Calculated properties

| compound | system | theory | remark | result |
|---|---|---|---|---|
| amorphous Al2O3 with 7.2 OH per nm² | C atom (bonded to 2 H and 2 C; one of 4 alike) of intact adsorbed HexSH, coverage 0.45 per nm² | r²SCAN on r²SCAN+rVV10 geometries | one small patch, and a learned potential made the glass; the surface is metastable, as it has a lower form | ground-state Bader charge of C 0.01 e; Bader charge on core-ionised C, counting the hole's positive charge -1.09 e; adsorbate's uptake of Bader electrons in response to core ionisation (overstates the charge transfer) 0.07; peak-to-peak variation of the initial-state carbon 1s shift among like atoms 0.59 eV |
| an extra C atom in amorphous Ru80P20 | in one cell, at the highest saddle of the easiest endless path, with nearby atoms Ru 1.90, Ru 1.91, Ru 1.95, Ru 2.37 Å away | r²SCAN | a learned potential made the glass | Bader charge on C -0.68 e; estimated partial volume per C atom 9.6 Å³; maximum atomic displacement in the host (occurring for Ru) 0.58 angstrom |
| F–Si(100)(2×1) with one Si–F bond per dimer atom | C atom (bonded to H, 2 C and Hf; one of 5 alike) of intact adsorbed HfCp(NMe2)3, adsorption density 0.85 nm⁻² | r²SCAN on r²SCAN+rVV10 geometries | partly dissociated, with a bond stretched by over 18%; at best metastable, as a reacted form is lower | ground-state Bader charge of C -0.17 e; Bader charge on core-ionised C, counting the hole's positive charge -1.26 e; adsorbate's uptake of Bader electrons in response to core ionisation (overstates the charge transfer) 0.11; peak-to-peak variation of the initial-state carbon 1s shift among like atoms 0.18 eV |
| pristine W(110) | C atom (in C4O4W; bonded to O and W, and to 3 W of the surface; one of 2 alike) of the adsorbed product of the step W(CO)5* → W(CO)4* + CO* (earlier: W(CO)6 dissociates at its bond to CO), adsorption density 0.88 nm⁻² | r²SCAN on r²SCAN+rVV10 geometries | the product may have lower forms | ground-state Bader charge of C -0.38 e; Bader charge on core-ionised C, counting the hole's positive charge -0.83 e; adsorbate's uptake of Bader electrons in response to core ionisation (overstates the charge transfer) 1.06; peak-to-peak variation of the initial-state carbon 1s shift among like atoms 0.10 eV |
| hydroxyl-covered wurtzite-type ZnO(0001) bearing 5.6 bridge-bonded OH groups per square nanometer | C atom (in C8H21N2Sn; bonded to 3 C and Sn) of the adsorbed product of the step O-H* + Sn(tBu)(NMe2)3 → O-Sn(tBu)(NMe2)2* + HNMe2, adsorption density 0.92 nm⁻² | r²SCAN on r²SCAN+rVV10 geometries | the slab has an unscreened polarization field; the product may have lower forms | ground-state Bader charge of C -0.25 e; Bader charge on core-ionised C, counting the hole's positive charge -1.11 e; adsorbate's uptake of Bader electrons in response to core ionisation (overstates the charge transfer) 0.24 |
| pristine Cu(111) | C atom (bonded to 3 H and N; one of 6 alike) of intact adsorbed SiMe(NMe2)3, adsorption density 1.14 nm⁻² | r²SCAN on r²SCAN+rVV10 geometries | the hole is probably overscreened in this small cell | Bader charge on core-ionised C, counting the hole's positive charge -0.82 e; adsorbate's uptake of Bader electrons in response to core ionisation (overstates the charge transfer) 0.43 |
| OH-terminated m-ZrO2(-111) (4.5 bridging OH nm⁻²) | C atom (bonded to 3 H and C; one of 4 alike) of intact adsorbed SiH3(NiPr2), adsorption density 0.75 nm⁻² | r²SCAN on r²SCAN+rVV10 geometries | a bond of the surface opens | ground-state Bader charge of C 0.06 e; Bader charge on core-ionised C, counting the hole's positive charge -1.08 e; adsorbate's uptake of Bader electrons in response to core ionisation (overstates the charge transfer) 0.13; peak-to-peak variation of the initial-state carbon 1s shift among like atoms 0.44 eV |
| 4H-silicon carbide | defect pair of a Si antisite on the C site and a vanadium atom occupying a Si lattice site, 4H polytype, charge +3, on the C site with 4 Si at 1.88 to 1.90 Å, atom: C with 4 Si at 1.92 to 1.99 Å and 1 V at 2.08 Å, 2.1 Å from the defect | r²SCAN | - | ground-state Bader charge of C -2.58 e; Δq_Bader(C) relative to the pristine bulk 0.15 e |
| bare monoclinic-phase HfO2 (001) substrate | C atom (in C2H5; bonded to 2 H and C, and to Hf of the surface) of reacted AlEt3 (split into C4H10Al (on Hf and O) and C2H5 (on Hf)), adsorption density 0.95 nm⁻² | r²SCAN on r²SCAN+rVV10 geometries | the surface is metastable, as it has a lower form; other products may be lower | ground-state Bader charge of C -0.49 e; Bader charge on core-ionised C, counting the hole's positive charge -1.23 e; adsorbate's uptake of Bader electrons in response to core ionisation (overstates the charge transfer) 0.27 |
| am-SiO2 with a surface F concentration of 4.1 at./nm² | C atom (bonded to 3 H and C; one of 6 alike) of intact adsorbed Mo(NtBu)2(NMe2)2, adsorption density 0.69 nm⁻² | r²SCAN on r²SCAN+rVV10 geometries | one small patch, and a learned potential made the glass; the surface is metastable, as it has a lower form | ground-state Bader charge of C 0.02 e; Bader charge on core-ionised C, counting the hole's positive charge -1.08 e; adsorbate's uptake of Bader electrons in response to core ionisation (overstates the charge transfer) 0.04; peak-to-peak variation of the initial-state carbon 1s shift among like atoms 0.40 eV |
| Si3N4(0001) (β phase, NH2: 6.0 nm⁻², NH: 6.0 nm⁻²) | C atom (in a molecule with no bond to the surface; bonded to N and 2 C; C-N 1.35 Å, C-C 1.39 to 1.41 Å) of intact adsorbed benzotriazole, adsorption density 0.67 nm⁻² | r²SCAN on r²SCAN+rVV10 geometries | - | ground-state Bader charge of C 0.39 e; Bader charge on core-ionised C, counting the hole's positive charge -0.80 e; adsorbate's uptake of Bader electrons in response to core ionisation (overstates the charge transfer) 0.08 |
| clean Cu2O(111) slab | C atom (bonded to 3 F and C; one of 2 alike) of intact adsorbed hexafluoroacetylacetone (enol), adsorption density 0.81 nm⁻² | r²SCAN on r²SCAN+rVV10 geometries | another termination may be more stable; the surface is metastable, as it has a lower form; includes a rearrangement of the slab; at best metastable, as a reacted form is lower; less sure, as electrons probably drifted into a level that the hole pulls down | Bader charge on core-ionised C, counting the hole's positive charge 0.90 e; adsorbate's uptake of Bader electrons in response to core ionisation (overstates the charge transfer) 0.28 |
| clean TiN(100) slab | C atom (in C4H10N; bonded to 2 H, N and C; one of 2 alike) of the adsorbed product of the step Ta(NtBu)(NEt2)3 → Ta(NtBu)(NEt2)2* + NEt2*, adsorption density 0.86 nm⁻² | r²SCAN on r²SCAN+rVV10 geometries | the product may have lower forms; the hole is probably overscreened in this small cell | Bader charge on core-ionised C, counting the hole's positive charge -0.70 e; adsorbate's uptake of Bader electrons in response to core ionisation (overstates the charge transfer) 0.57 |
| bare anatase TiO2(101) | C atom (bonded to H and 2 C; one of 6 alike) of intact adsorbed MgCp2, coverage 0.86 per nm² | r²SCAN on r²SCAN+rVV10 geometries | partly dissociated, with a bond stretched by over 18% | ground-state Bader charge of C -0.09 e; Bader charge on core-ionised C, counting the hole's positive charge -1.24 e; adsorbate's uptake of Bader electrons in response to core ionisation (overstates the charge transfer) 0.23; peak-to-peak variation of the initial-state carbon 1s shift among like atoms 0.63 eV |
| clean AlN(10-10) slab | C atom (in C8H24N4Ta; bonded to 3 H and N; C-N 1.46 Å; one of 2 alike) of reacted Ta(NMe2)5 (split into C8H24N4Ta (on Al and N) and C2H6N (on Al)), adsorption density 0.59 nm⁻² | r²SCAN on r²SCAN+rVV10 geometries | other products may be lower | ground-state Bader charge of C 0.34 e; Bader charge on core-ionised C, counting the hole's positive charge -0.77 e; adsorbate's uptake of Bader electrons in response to core ionisation (overstates the charge transfer) 0.25; peak-to-peak variation of the initial-state carbon 1s shift among like atoms 0.09 eV |
| clean GaN(10-10) slab | C atom (bonded to H and 2 C; C-C 1.38 to 1.39 Å; one of 2 alike) of intact adsorbed pyridine, adsorption density 1.01 nm⁻² | r²SCAN on r²SCAN+rVV10 geometries | less sure, as electrons probably drifted into a level that the hole pulls down | Bader charge on core-ionised C, counting the hole's positive charge -1.24 e; adsorbate's uptake of Bader electrons in response to core ionisation (overstates the charge transfer) 0.19 |